DFT results

[DD-PBE0 on HSE06 geometries] Si2N2O (No. 36), B-P pair (B_{Si}–P_{Si}), charge +1, spin 1/2, about C1 symmetry, nucleus: B with 1 O at 1.43 Å and 3 N at 1.54 to 1.66 Å, part of the defect, 1.66 Å from the atom with the most spin (remark: not fully relaxed): isotropic ¹¹B hyperfine coupling a = -16.6 MHz, axial ¹¹B hyperfine coupling b (A∥ = a + 2b) = 2.11 MHz, quadrupole coupling eQVzz/h of ¹¹B = -1.08 MHz, net spin on the atom (in its Voronoi cell) = -0.012 electrons
[rev-vdW-DF2] diamond (111) slab with every top-layer C capped by a single H, band of the symmetric C-H stretch of CH3 bonded to N (6 modes per cell) at the reacting site after the step C-H* + Hf(NMe2)4 → C-Hf(NMe2)3* + HNMe2, simulation cell of 0.9 nm² (remark: the product may have lower forms): mean length of the stretching bonds = 1.111 Å
[r2SCAN on HSE06 geometries] hafnium zirconium oxide (HfZrO4) (No. 7), Ti-H pair (Ti_{Hf}–H_{i}), polar orthorhombic phase, Hf and Zr in alternate (001) planes, charge -3, spin 1, about C1 symmetry, nucleus: O with 2 Zr at 2.12 to 2.19 Å, 1 Ti at 2.18 Å and 1 Hf at 2.19 Å, 2.18 Å from the atom with the most spin: quadrupole coupling eQVzz/h of ¹⁷O = -1.21 MHz, net spin on the atom (in its Voronoi cell) = 0.029 electrons
[TASK on r2SCAN geometries] 1.4×10²¹ cm⁻³ Zn-doped GaAlAs2 (P-4m2 host, Al-site dopant fraction 12.5%), neutral dopants arranged periodically in an ordered alloy, fixed undoped r2SCAN cell, without spin-orbit interaction (remark: not checked against measurements): calculated band gap of the undoped host = 1.993 eV
[DFT-r2SCAN] near-interface N vacancy complexed with 2 F atoms at SiO2/GaN(1-100), GaN side of interface 1, d = 0.5 Å (remark: one site in one model; one charge is only metastable; the same calculation in HSE06 missed its lab check): transition level above valence band of GaN (+1/0) = 2.75 eV
[r2SCAN ΔSCF on r2SCAN+rVV10 geometries] Mo(110) (clean surface), surface Mo atom (bonded to H and 10 Mo; level with the adsorbate-free surface's top heavy atom; one of 2 alike) beside reacted SiH3 (split into SiH (on Mo) and 2 × H (on Mo)), 0.89 nm⁻² coverage (remark: its lab check passed, but had no case like this; other products may be lower): core-level Mo 3d5/2 binding energy (from the Fermi level, calibrated to one measured line) = 227.73 eV, core-level Mo 3d5/2 binding-energy shift (relative to the substrate's own line) = -0.17 eV, initial-state part of the Mo 3d5/2 shift (relative to the substrate's own line) = -0.08 eV, final-state (screening) part of the Mo 3d5/2 shift (relative to the substrate's own line) = -0.09 eV
[B3LYP-D4/C-PCM with 12 explicit outer waters] aqueous-phase [Fe(C2H4NO2)(OH)(H2O)3], octahedral, quintet, ligand bound by 1 amine N and 1 carboxyl O; ligand, in any protonation state: glycinate: mean bond length from Fe to the ligand's carboxyl O = 2.138 Å, mean bond length from Fe to the ligand's amine N = 2.219 Å, mean bond length from Fe to hydroxide = 2.020 Å, mean bond length from Fe to water = 2.249 Å, number of hydrogen bonds donated to the outer waters = 7, number of hydrogen bonds accepted from the outer waters = 6
[DFT-r2SCAN] hafnium carbide (HfC) (No. 225), Pd diffusing by the vacancy mechanism, substituting for C, as a complex with a vacant C site (remark: not checked against measurements; activation energies built on it missed their lab check): migration barrier (in all three dimensions) = 3.72 eV, top of the highest hop in which the guest moves (above the lowest guest-vacancy pair) = 1.76 eV
[HSE06 on r2SCAN+rVV10 geometries] monoclinic P21/c ZrO2 with 6.25% cation-site Ho doping and 1.56% of O sites vacant for charge compensation, relaxed lattice parameters and positions (zero stress), one Zr30Ho2O63 SQS, no configurational averaging (remark: not checked against measurements; 4f levels left out): calculated band gap (counting any defect levels) = 5.11 eV
[r2SCAN ΔSCF on r2SCAN+rVV10 geometries] Ru(0001)-(2×2) with 0.25 ML of O in hcp sites, C atom (bonded to 3 H and F) of intact adsorbed CH3F, 0.99 nm⁻² coverage (remark: not checked against measurements): core-level C 1s binding-energy shift (relative to C bonded to 3 H and F in gaseous CH3F, after adding the adsorbate-free surface's work function) = -1.52 eV, initial-state part of the C 1s shift (relative to C bonded to 3 H and F in gaseous CH3F, after adding the adsorbate-free surface's work function) = 1.10 eV, final-state (screening) part of the C 1s shift (relative to C bonded to 3 H and F in gaseous CH3F, after adding the adsorbate-free surface's work function) = -2.62 eV
[DFT-r2SCAN] H_i in a-In-Al-Zn-O (In:Al:Zn = 3:1:2), 154-atom cell, configuration 3 (remark: a learned potential made the glass; not checked against measurements; the RPA puts such levels lower in energy): transition level below conduction band (+1/-1, between each charge's most stable site, counting only the hydride at -1) = -1.10 eV
[r2SCAN on r2SCAN+rVV10 geometries] amorphous-phase La2Si2O7, one Kr atom, single-cell bottleneck, center-to-nearest-atom distance 1.98 Å in the pristine glass, closest approach 2.78 Å between Kr and O (remark: not checked against measurements; a learned potential made the glass; bonds of the glass change; the gas only turns or shifts at the saddle; a lower path may be missing): barrier to permeation (highest point of the easiest path through the glass, relative to the free gas) = 3.73 eV
[LAK on r2SCAN geometries] amorphous ternary oxide containing indium and gallium in a mole ratio of 2 to 1, O atom (bonded to 4 In at 2.13 to 2.27 Å), defect-free, melt-quenched sample 7 (remark: such values missed their lab check; a learned potential made the glass): quadrupole coupling C_Q of ¹⁷O = -1.50 MHz
[DFT-r2SCAN] amorphous ternary oxide containing indium and zinc in a mole ratio of 1 to 5, H atom (of a hydroxyl; nearest O at 0.969 and 2.07 Å; its O has Zn at 1.97 Å (which has 5 O), Zn at 2.05 Å (5 O), Zn at 2.09 Å (5 O)) at interstitial H (charge +1; as a hydroxyl; nearest metals Zn at 2.4 Å, Zn at 2.5 Å, Zn at 2.5 Å, Zn at 2.6 Å and Zn at 2.6 Å) (remark: such values missed their lab check, which had only other elements; a learned potential made the glass; includes a lasting rearrangement of the glass): quadrupole coupling C_Q of ²H = 0.281 MHz, field-gradient asymmetry η = 0.03
[r2SCAN+rVV10] otherwise clean AlSb(110), reaction H2(g) + Cl* → H* + HCl(g) (exchange with a surface group; the molecule's H atom bonds to the surface group's Cl atom, and the rest of the molecule stays on the surface) at a surface Al atom, a neighbouring Sb bears H, 1.61 nm² cell (remark: not checked against measurements; that state lies past the path's highest saddle): adsorption energy before reaction (negative if bound) = -0.11 eV
[BEEF-vdW on rev-vdW-DF2 geometries] 4H-SiC(0001) slab whose top Si atoms each carry one OH, ordered monolayer of the silanetriol C12H12O3Si (O-H* + R-Si(OH)3 → O-Si(OH)2R* + H2O, R = biphenyl-4-yl) (remark: not checked against measurements; on the hexagonally stacked one of this polytype's two terraces; the silanes aren't cross-linked; a small difference, which magnifies errors): reaction energy per added molecule (on going from 3.49 to 4.07 per nm², negative if favourable) = 1.7 eV
[DFT-HSE06] Si4O5N2/Si(001), O atom (bonded to 2 Si at 1.65 to 1.67 Å with an angle of 143°; 2.4 Å from the defect's centre; 0.4 Å into the Si from the interface) at interstitial H (charge 0; spin moment 1 μB; at the interface) in a stack (remark: one small model of the interface; atoms move off their sites): intrinsic-atomic-orbital (IAO) charge of O (ground state) = -0.90 e
[LAK ΔSCF on r2SCAN geometries] a-In–Ga–Zn–O with cation ratio In:Ga:Zn = 2:3:1, Ga atom (neighbours O at 1.88, 1.96, 1.97 and 1.98 Å; H at 1.66 Å; nearest metal Zn at 2.91 Å; 1.66 Å from the defect) at an O vacancy holding one H (charge +1; as H on metal; the missing O was bonded to 1 In, 2 Ga and 1 Zn; nearest metals Ga at 2.0 Å, Zn at 2.1 Å, In at 2.3 Å, Ga at 2.4 Å and Ga at 3.4 Å) (remark: not checked against measurements; a learned potential made the glass; includes a lasting rearrangement of the glass; without the cell's charged background, about 0.2 eV higher per unit of positive charge): core-level Ga 2p binding-energy shift (relative to its element's mean in the defect-free film) = 0.14 eV
[HISS] Ta_Al near the a-Al2O3/a-InGaZnO4 interface, 0.4 Å into the amorphous Al2O3 from interface 2, at a site bonded to 4 O, Fermi level at the VBM of amorphous InGaZnO4, against bcc Ta and fcc Al (remark: one site in one model; includes a wider rearrangement of the stack; not converged with the cell's size; a hybrid's energy for a metal is a doubtful reference; not checked against measurements): formation energy (charge +2) = -6.11 eV
[DFT-PBEsol] hydroxylated m-HfO2(-111) surface (OH coverage: 2.3 nm⁻² terminal, 2.3 nm⁻² bridging), band of the symmetric W-F stretch of F bonded to W (one mode per cell) at the reacting site after the step O-H* + WF6 → O-WF5* + HF, simulation cell of 1.3 nm² (remark: other bonds also changed, which the equation doesn't show; the product may have lower forms): mean length of the stretching bonds = 1.852 Å
[DFT-r2SCAN] bixbyite Y2O3, Al-vacancy pair (Al_{Y}–V_{O}), Y site (6 × O, 2.25–2.33 Å), q = +2: Bader charge of Y (one atom 3.4 Å from the defect's centre) = 2.17 e, Bader charge of Y (one atom 3.5 Å from the defect's centre) = 2.17 e, Bader charge of O (one atom 3.5 Å from the defect's centre) = -1.47 e, Bader charge of Y (one atom 3.7 Å from the defect's centre) = 2.20 e, Bader charge of O (mean over 3 atoms 3.9 Å from the defect's centre) = -1.47 e, Bader charge of Y (one atom 4.0 Å from the defect's centre) = 2.21 e
[DFT-r2SCAN] amorphous ternary oxide containing gallium and zinc in a mole ratio of 5 to 1, O atom (bonded to 3 Ga; 3.36 Å from the defect) at an O vacancy holding one H (charge -1; as H on metal; the missing O was bonded to 3 Ga; nearest metals Ga at 1.8 Å, Ga at 1.8 Å, Ga at 1.9 Å, Zn at 3.6 Å and Ga at 3.6 Å) (remark: such values missed their lab check; a learned potential made the glass; metals trap two of the electrons): quadrupole coupling C_Q of ¹⁷O = 5.55 MHz, field-gradient asymmetry η = 0.45
[PBEsol on r2SCAN+rVV10 geometries] Ba- and O-deficient BaZrO3 perovskite (1 V_Ba and 1 V_O in 8 formula units), lowest-energy arrangement found, fully relaxed cell, space group Amm2, pseudocubic a ≤ b ≤ c (remark: this method missed its lab check): optical permittivity along a = 4.81, optical permittivity along b = 4.81, optical permittivity along c = 4.72
[B2GP-PLYP-D3(BJ)//ωB97X-D3(BJ)] gas-phase reaction WOCl4(py) + e⁻ → WOCl3(py)⁻ + Cl, py: pyridine (remark: not checked against measurements): thermochemical threshold energy at 0 K = 0.65 eV
[r2SCAN on r2SCAN+rVV10 geometries] non-crystalline Ta2O5 carrying 4.7 OH per nm² of surface, surface O atom (bonded to Ta; accepting an H bond from N; 0.4 Å below the adsorbate-free surface's top heavy atom) beside reacted SiMe3(NMe2) (turned into C5H16NSi (with H from the slab, with no bond to the surface)), 0.79 nm⁻² coverage (remark: one small patch, and a learned potential made the glass; the surface is metastable, as it has a lower form; other products may be lower): Bader charge of O (ground state) = -1.08 e, Bader charge of O (with the core hole, counting its charge) = -0.65 e
[DFT (LDA)] polar orthorhombic (Pca21) Hf0.5Zr0.5O2 with Ba on 6.25% of the cation sites and compensating vacancies on 3.12% of the O sites, (001) film at 0% biaxial strain, one quasi-random Hf15Zr15Ba2O62 cell, single domain, axis 1 the long one and 3 along the polarization as counted from fluorite (remark: not checked against measurements): elastic constant C11 = 371 GPa, elastic constant C22 = 328 GPa, elastic constant C33 = 333 GPa, elastic constant C23 = 109 GPa, elastic constant C13 = 118 GPa, elastic constant C12 = 143 GPa
[RPBE//r2SCAN+rVV10] clean GaAs(110) surface after uptake of 13.3 O atoms/nm², removal of one surface atom as Ga(g), cell area 1.35 nm² (remark: not checked against measurements; a rebuilt layer, which a real surface needn't reach; an upper bound): removal energy (at the easiest site found, with any ligands taken from the surface) = 4.73 eV
[HSE06 (partly with r2SCAN force constants) + T-matrix and Boltzmann transport] monoclinic ZrO2 (P21/c), vacancy on O's site, threefold O site, neutral, averaged over directions (remark: the same calculation in r2SCAN missed its lab check; the change in the bonds probably reaches beyond the atoms calculated; the host's anharmonic force constants fit less well than usual; a lower structure may have been missed; this charge state may not be the stable one): lattice thermal conductivity at 300 K (1e17 defects/cm³) = 10.6 W/(m K), lattice thermal conductivity at 300 K (1e18 defects/cm³) = 10.6 W/(m K), lattice thermal conductivity at 300 K (1e19 defects/cm³) = 10.5 W/(m K), lattice thermal conductivity at 300 K (1e20 defects/cm³) = 9.57 W/(m K), lattice thermal conductivity at 300 K (1e21 defects/cm³) = 6.42 W/(m K)
[DFT-r2SCAN] diffusion of the pair of substitutional Ta and a vacancy on Si sites in bulk C11b WSi2 (remark: not checked against measurements): migration barrier = 1.42 eV
[rev-vdW-DF2//r2SCAN+rVV10] SiH(NMe2)3 adsorbed on hydroxylated rutile SnO2(110), with 4.7 terminal OH and 4.7 bridging OH per nm², coverage 0.78 per nm², reacted: its Si on 1 O, rearranged, and in the adsorbate 1 Si-H bond opened and 1 N-H bond formed (remark: not checked against measurements; electrons probably enter the slab's conduction band, so it's sensitive to the cell and method; depends on the slab's thickness; other products may be lower): reactive adsorption energy from the gas (negative if exothermic) = -1.82 eV
[DFT-r2SCAN] intermetallic RuAl (No. 221), Cu_Ru + O_i defect complex, CsCl-type structure, 108-site supercell, separation 3.72 Å, 1 shared host neighbour, O with 2 Al and 4 Ru neighbours: change in the relaxation volume on pairing = -0.1 Å³, largest displacement of a host atom = 0.33 Å, Bader charge of Cu = -0.81 e, shortest Cu-Al distance = 2.49 Å, displacement of Cu off the lattice site = 0.05 Å, Bader charge of O = -1.42 e
[rev-vdW-DF2//r2SCAN+rVV10] bare InN(0001)-2×2 surface with In adatoms, reaction Si2H6(g) → SiH3* + SiH3* (dissociative adsorption; SiH3 goes to the In adatom and SiH3 to the In rest atom) at an adatom and the nearest rest atom (bare In and bare In), surface supercell of 1.30 nm² (remark: r2SCAN+rVV10 missed its lab check on barriers; a lower path may exist; its electronic state is in doubt; the surface has already gained unpaired spins): activation barrier (from the adsorbed state) = 0.99 eV, overall barrier (largest rise from any state to a later one) = 0.99 eV